TaW₅Mo₂ (No. 55), neutral V_W (site 3 of 3), pure-element reservoirs, 32-atom supercell by PET-OMAD-S (machine-learned potential) → formation energy 3.4 eV
(1 0 0)-oriented W₇Ag surface (No. 65), 4.7 Å thick film by HSE06 hybrid DFT (remark: doubtful: it includes the strain energy of another functional's geometry) → surface energy 3.5 J/m2
Ba2CdReO6 (Fm-3m), K substituting for Ba, 1 in 8 by r2SCAN+D3(BJ)-ATM → density of states within about 0.4 eV of the Fermi level 0.360 states/eV per atom, spin polarisation near the Fermi level 77.11 %, net spin moment of the cell 2.998 μB, largest spin moment on one atom 0.410 μB
ordered In₀.₈₇₅Al₀.₁₂₅P₀.₈₇₅As₀.₁₂₅ (No. 6), neutral V_In (site 4 of 7), pure-element reservoirs, 32-atom supercell by DFT-LDA (remark: doubtful: it includes the strain energy of another functional's geometry) → formation energy 4.3 eV
NbAlC (No. 129), neutral V_C, pure-element reservoirs, 48-atom supercell by r2SCAN+D3(BJ)-ATM (remark: doubtful) → formation energy 0.2 eV
ordered Fe₃Al₀.₂₅Ga₀.₇₅ (No. 44) by PBEsol+DMFT → largest lasting moment of a d shell in the paramagnet 1.475 μB, largest instantaneous moment of a d shell 2.188 μB, mass enhancement of the quasiparticles 3.668
(1 0 0)-oriented Fe₂PdNi₂ surface (No. 127), 6.7 Å thick film by TASK → density of states within about 0.2 eV of the Fermi level 0.607 states/eV per atom, spin polarisation near the Fermi level -58.66 %, largest spin moment on one atom 3.368 μB
Ca₂NiWO₆ (No. 14) by WC → computed widest gap near the Fermi level 0.904 eV, computed gap between filled and empty levels 0.904 eV
Nb₂PtSi₂ (No. 127), neutral Si_Pt, pure-element reservoirs, 30-atom supercell by r2SCAN+rVV10 (remark: doubtful: it includes the strain energy of another functional's geometry) → formation energy 2.3 eV
Hf₃VZn₈ (No. 8) by DFT (PBEsol) → lattice constant a 8.749 Å, lattice constant b 5.051 Å, lattice constant c 8.767 Å
RhNiAl₂ (No. 123), Pt_Rh (next to 8 Al and 6 Ni), 8.33% Pt-doped by HSE06 hybrid DFT (remark: doubtful: it relaxed to a cell whose proportions differ from the given one's by over 8%) → density of states within about 0.4 eV of the Fermi level 0.284 states/eV per atom
Y4PdCu2Zn (R-3m), (11-20) surface, 12.2 Å film by r2SCAN+rVV10 → work function 3.4 eV
(1 0 0)-oriented Pd₈SnSb₂ surface (No. 12), 13.8 Å thick film by r2SCAN meta-GGA → work function 4.6 eV
MnPt7Ge2 (I4/mmm), (100) surface, 3.9 Å film by MACE-MPA-0 (machine-learned potential) → surface energy 1.6 J/m2
Ca₄IrO₆ (No. 167), Fe_Ir, 1-in-4 replacement by HSE06 hybrid DFT → computed widest gap near the Fermi level 1.378 eV, computed gap between filled and empty levels 1.186 eV, net spin moment of the cell 5 μB, largest spin moment on one atom 2.023 μB
Ti₃VCN₃ (No. 160), O_N (site 2 of 3), 1-in-12 replacement by HSE06 hybrid DFT (remark: doubtful: it includes the strain energy of another functional's geometry) → substitution energy -2.0 eV